Calculated properties

Within r²SCAN, MgCr₂HfS₆ [R3, rhombohedral] is found to have an E_VBM − E_VBM(opposite spin) of 0.09 eV and an opposite-spin conduction band edge above the CBM of 0.70 eV.

SrAm₂(PO₄)₂ [R3̄m, rhombohedral] was studied in r²SCAN, where its E_VBM − E_VBM(opposite spin) equals 4.41 eV and its opposite-spin conduction band edge above the CBM equals 0.61 eV.

Mn₃O₂F₄ [C2, monoclinic] was studied in r²SCAN+U, where its E_VBM − E_VBM(opposite spin) equals 1.92 eV and its opposite-spin conduction band edge above the CBM equals 2.69 eV.

RbTl₃Cr₂Cl₉ [P3̄m1, trigonal] was studied in r²SCAN+U+rVV10, where its E_VBM − E_VBM(opposite spin) equals 2.13 eV and its opposite-spin conduction band edge above the CBM equals 1.74 eV.

Gd₂Zn(SO₄)₂(TeO₃)₂ [P1̄, triclinic] was studied in r²SCAN, where its E_VBM − E_VBM(opposite spin) equals 0.02 eV and its opposite-spin conduction band edge above the CBM equals 0.19 eV.

Fe₃TiO₆ [P1, triclinic] was studied in r²SCAN+U, where its E_VBM − E_VBM(opposite spin) equals 1.21 eV and its opposite-spin conduction band edge above the CBM equals 0.29 eV.

Within r²SCAN+rVV10, Na₃La₂PuS₆ [C2/m, monoclinic] is found to have an E_VBM − E_VBM(opposite spin) of 1.55 eV and an opposite-spin conduction band edge above the CBM of 0.53 eV.

Within r²SCAN+U, SrAgPuCl₆ [P3̄1c, trigonal] is found to have an E_VBM − E_VBM(opposite spin) of 0.73 eV and an opposite-spin conduction band edge above the CBM of 1.48 eV.

Within r²SCAN+U, MnNpBr₅ [C2/c, monoclinic] is found to have an E_VBM − E_VBM(opposite spin) of 1.40 eV and an opposite-spin conduction band edge above the CBM of 0.66 eV.

Within r²SCAN+rVV10, Rb3UNp3S8 [R-3m] is found to have an E_VBM − E_VBM(opposite spin) of 2.25 eV and an opposite-spin conduction band edge above the CBM of 0.99 eV.

monoclinic Gd₂Mo₃O₁₂ was studied in r²SCAN, where its E_VBM − E_VBM(opposite spin) equals 0.02 eV and its opposite-spin conduction band edge above the CBM equals 0.05 eV.

Within r²SCAN+U, CuCoCrO₄ [P4₁22, tetragonal] is found to have an E_VBM − E_VBM(opposite spin) of 0.72 eV and an opposite-spin conduction band edge above the CBM of 1.66 eV.